First-principles data

PdNi₇ (R3̄m), Cu_Ni defect (site 3 of 4), x_Cu = 14.3% by PBEsol -> unit-cell parameter a 2.518 Å, c-axis length 48.66 Å, avg. dopant–NN distance (12 neighbors) 2.501 Å, volume change per atom 0.890 %